Simulation summary

compound, space group, case, functional, remark, surface energy [J/m2]
Pd6In2B, P63mc, (10-12) face, PBEsol, -, 1.63
As2Se2S, Pnma, (201) surface, r²SCAN+D4, -, 0.19
GeSi, P-3m1, (10-12) face, r2SCAN, -, 1.30
CeSiO4, I41/amd, (100) surface, r2SCAN, -, 0.78
NaLi11Cu6Sn6, P3m1, (0001) surface, r²SCAN+rVV10, -, 0.53
ScTa3C3, Cmcm, (010) face, PBEsol, -, 1.98
Hf2ZrN4, I-42d, (112) face, r2SCAN, -, 2.09
pyrite-type copper disulfide, -, (201) face, r2SCAN, -, 0.44
Pd3Pb3Bi4, Cmcm, (010) face, r2SCAN, -, 0.50
Cs2ThCl4F2, C2/m, (201) face, r²SCAN+rVV10, -, 0.24
CaO2, C2/c, (10-1) surface, r²SCAN+rVV10, -, 0.70
KPb12MoS14, R-3, (3-1-24) face, r²SCAN+rVV10, -, 0.41
TaFeP, Pnma, "(001) face, NM calculation", r²SCAN+rVV10, -, 3.12
NiPd5, P4/nmm, (106) face, r2SCAN, -, 1.59
Pb11GdSbTe17, P1, (12-3) face, r²SCAN+rVV10, perhaps lowered by a distortion, 0.41
CdBe3Te4, P-43m, (210) face, r²SCAN+rVV10, -, 0.60
ScAl3Te6, P-31c, (11-21) surface, r²SCAN+rVV10, -, 0.42
KMg4P3, Cmcm, (113) surface, r2SCAN, -, 0.70
La5NSe4, I4/m, (310) face, r2SCAN, -, 0.54
NiTlBi2, Pnma, "(103) surface, no spin", r2SCAN, -, 0.20
ZnGeN2, I-42d, (111) surface, r2SCAN, may be polar, 2.38
BaCaSn, Pnma, (100) surface, r2SCAN, -, 0.57
CaRhGe3, Pm-3n, (100) face, PBEsol, -, 1.04
CuCrO4 (copper(II) chromate), P-1, (001) face, r²SCAN+U+rVV10, -, 0.33